Calculated properties

1. rhombohedral CaAg3 intermetallic [R-3m]: r2SCAN interband ε2 (3 eV) 1.9, interband ε2 (5 eV) 4.1
2. tetragonal YAg8 intermetallic [I4/mmm]: r2SCAN interband ε2 (3 eV) 4.2, interband ε2 (5 eV) 5.5